tetragonal Zn2SSe (P-4m2) / DFT (PBE) / single-crystal elastic constant C33: 88.35 GPa / single-crystal elastic constant C44: 40.93 GPa / Poisson's ratio (Voigt–Reuss–Hill average): 0.295 / longitudinal wave velocity of the polycrystalline aggregate: 4.740 km/s / v_t (polycrystal): 2.555 km/s / Debye temperature from elastic constants: 304.0 K
hexagonal ScIn2GaO6 (P-6m2) / r2SCAN meta-GGA / single-crystal elastic constant C33: 277.2 GPa / single-crystal elastic constant C44: 82.33 GPa / Poisson's ratio (Voigt–Reuss–Hill average): 0.327 / longitudinal wave velocity of the polycrystalline aggregate: 6.801 km/s / v_t (polycrystal): 3.452 km/s / Debye temperature from elastic constants: 501.0 K
wurtzite InP (P63mc) / DFT (PBE) / single-crystal elastic constant C33: 120.2 GPa / single-crystal elastic constant C44: 25.93 GPa
trigonal SnBrI (P3m1) / optB88-vdW / single-crystal elastic constant C33: 19.85 GPa / single-crystal elastic constant C44: 7.62 GPa